GGA-PBEsol run on Rb2CsScF6 (#87), +2.4% biaxial strain in the (110) plane, other dimensions held finished: E_strained − E_unstrained = 4.638 meV per atom, half-trace of the in-plane stress tensor (compression negative) = 1.819 GPa
EAM (force field) run on h-TiAl2, +1% uniaxial strain along [010] finished: E_strained − E_unstrained = 0.568 meV per atom, longitudinal stress in uniaxial tension (+) or compression (−) = 1.099 GPa
PET-MAD-S 1.6 (machine-learned potential) run on Al2TiO5 (Cmc21), +3% uniaxial strain along [010] finished: E_strained − E_unstrained = 7.933 meV per atom, longitudinal stress in uniaxial tension (+) or compression (−) = 8.117 GPa
GFN1-xTB (tight binding) run on Si8CGe7 (#38), +2% uniaxial strain along [100], other dimensions held finished: E_strained − E_unstrained = 3.484 meV per atom, longitudinal stress in uniaxial tension (+) or compression (−) = 2.540 GPa
MACE-MPA-0 (machine-learned potential) run on SnSi5C2 (Cm), +3% biaxial strain in the (001) plane finished: E_strained − E_unstrained = 12.78 meV per atom, half-trace of the in-plane stress tensor (compression negative) = 4.104 GPa
GGA-PBE run on GaIn2BP4 (#6), +3% shear strain between [010] and [001] finished: E_strained − E_unstrained = 1.852 meV per atom, τ = 0.946 GPa
GGA-PBE run on WN (#139), +2.4% biaxial strain in the (001) plane (remark: doubtful) finished: E_strained − E_unstrained = 28.95 meV per atom
MACE-MPA-0 (machine-learned potential) run on Hf2Ti2CN3 (#25), +3.6% shear strain between [010] and [001] finished: E_strained − E_unstrained = 6.272 meV per atom, τ = 5.160 GPa
rigid-ion Morse (force field) run on ordered Mg0.2Zn0.8O (#160), +3% biaxial strain in the (0001) plane, other dimensions held finished: E_strained − E_unstrained = 20.49 meV per atom, half-trace of the in-plane stress tensor (compression negative) = 8.642 GPa
PET-OMat-S (machine-learned potential) run on HfZrSe2Te2, sheet, +1.2% biaxial strain in its plane finished: E_strained − E_unstrained = 2.361 meV per atom, average in-plane stress σ2D (+ tensile, − compressive) = 0.712 N/m
GGA-PBE run on SnSi3Ge4 (I-42m), +3.6% shear strain between [001] and [110] finished: E_strained − E_unstrained = 5.540 meV per atom, τ = 2.066 GPa
GGA-PBE run on Ba3CdF8 (Pm), +2.4% uniaxial strain along [100] finished: E_strained − E_unstrained = 1.634 meV per atom, longitudinal stress in uniaxial tension (+) or compression (−) = 1.166 GPa
PET-OMat-S (machine-learned potential) run on Nb3CN2 (#187), -4.5% biaxial strain in the (0001) plane finished: E_strained − E_unstrained = 98.08 meV per atom, half-trace of the in-plane stress tensor (compression negative) = -33.45 GPa
PET-OMat-S (machine-learned potential) run on HfWO5 (#6), -2% biaxial strain in the (010) plane finished: E_strained − E_unstrained = 14.91 meV per atom, half-trace of the in-plane stress tensor (compression negative) = -8.587 GPa
GGA-PBE run on rhombohedral AlF3, +3% biaxial strain in the (0001) plane, other dimensions held finished: E_strained − E_unstrained = 4.211 meV per atom, half-trace of the in-plane stress tensor (compression negative) = 1.805 GPa
SevenNet-l3i5 (machine-learned potential) run on Sr2MnCoO6 (#225), -2.4% uniaxial strain along [110], other dimensions held finished: E_strained − E_unstrained = 4.189 meV per atom, longitudinal stress in uniaxial tension (+) or compression (−) = -4.965 GPa
SevenNet-0 (machine-learned potential) run on PtNiGe (#6), +2% uniaxial strain along [001] (remark: doubtful: it relaxed to a cell whose proportions differ from the given one's by over 8%) finished: E_strained − E_unstrained = 0.710 meV per atom, longitudinal stress in uniaxial tension (+) or compression (−) = 0.809 GPa
PET-OMAD-S+D3(BJ) (machine-learned potential) run on NaLiSe (#216), -2.25% biaxial strain in the (001) plane, other dimensions held finished: E_strained − E_unstrained = 5.383 meV per atom, half-trace of the in-plane stress tensor (compression negative) = -1.890 GPa
GGA-PBEsol run on Rb2Pd3Se4 (#70), +1% uniaxial strain along [010] finished: E_strained − E_unstrained = 0.195 meV per atom, longitudinal stress in uniaxial tension (+) or compression (−) = 0.285 GPa
PET-OMat-S (machine-learned potential) run on ordered Sc0.8In0.2N (#12), +1% uniaxial strain along [100] finished: E_strained − E_unstrained = 1.231 meV per atom, longitudinal stress in uniaxial tension (+) or compression (−) = 3.338 GPa
GGA-PBE run on YAlO3 (R-3c), +2% biaxial strain in the (0001) plane, other dimensions held finished: E_strained − E_unstrained = 12.71 meV per atom, half-trace of the in-plane stress tensor (compression negative) = 9.452 GPa
PET-OMat-S+D3(BJ) (machine-learned potential) run on Li2TaNbO6 (#146), +1.6% uniaxial strain along [0001] finished: E_strained − E_unstrained = 1.717 meV per atom, longitudinal stress in uniaxial tension (+) or compression (−) = 3.257 GPa
GGA-PBEsol run on LiAgClBr (#123), +2.4% biaxial strain in the (100) plane finished: E_strained − E_unstrained = 4.084 meV per atom, half-trace of the in-plane stress tensor (compression negative) = 1.373 GPa
SevenNet-l3i5 (machine-learned potential) run on SnGeSi2O8 (#44), +2% biaxial strain in the (001) plane finished: E_strained − E_unstrained = 6.950 meV per atom, half-trace of the in-plane stress tensor (compression negative) = 5.598 GPa
GGA-PBE run on Mg2ZnO3 (Immm), +2% biaxial strain in the (010) plane finished: E_strained − E_unstrained = 5.722 meV per atom, half-trace of the in-plane stress tensor (compression negative) = 4.671 GPa
PET-MAD-S 1.6+D3(BJ) (machine-learned potential) run on In2GaAl2Sb5 (Imm2), +3% shear strain between [010] and [100] finished: E_strained − E_unstrained = 1.291 meV per atom, τ = 0.457 GPa
GGA-PBE run on BaS2 (#15), +2.25% shear strain between [100] and [010] finished: E_strained − E_unstrained = 0.547 meV per atom, τ = 0.267 GPa
EAM (force field) run on hcp Ru (P63/mmc), +2.25% biaxial strain in the (0001) plane, other dimensions held finished: E_strained − E_unstrained = 12.09 meV per atom, half-trace of the in-plane stress tensor (compression negative) = 7.098 GPa
EAM (force field) run on NiWMo2 (Cmm2), +1.6% uniaxial strain along [100], other dimensions held (remark: doubtful: it relaxed to a cell whose proportions differ from the given one's by over 8%) finished: E_strained − E_unstrained = 4.742 meV per atom, longitudinal stress in uniaxial tension (+) or compression (−) = 6.279 GPa
MEAM (force field) run on MnFeNi6 (#123), +2.4% uniaxial strain along [001] finished: E_strained − E_unstrained = 2.810 meV per atom, longitudinal stress in uniaxial tension (+) or compression (−) = 3.365 GPa
PET-OMAD-S (machine-learned potential) run on In3GaN3As (#156), +3% shear strain between [0001] and [11-20] finished: E_strained − E_unstrained = 1.538 meV per atom, τ = 0.947 GPa
PBE+D3(BJ) run on TaMo3S6Se2 (#6), -2% biaxial strain in the (001) plane finished: E_strained − E_unstrained = 12.21 meV per atom, half-trace of the in-plane stress tensor (compression negative) = -5.221 GPa